| Compound | System | Method | Remark | Rh-Cl separation at the saddle point (bond formed in the reaction) [Å] | Rh–Cl separation at the saddle point (shortest of 3 bonds broken in the reaction) [Å] | Length of the longest of 3 scissile Rh-Cl bonds in the transition-state geometry [Å] | Lower-bound estimate of the imaginary harmonic frequency at the transition state [cm⁻¹] |
|---|---|---|---|---|---|---|---|
| Rh(111) bearing 1.0 terrace Cl per nm² | etch step *RhCl2 + *Cl → RhCl3(g) (the Rh is an adatom, and takes Cl from the terrace), 0.99 nm² supercell | r2SCAN+rVV10 | r2SCAN+rVV10's magnetism here may be an artefact | 2.88 | 2.34 | 3.63 | 70 |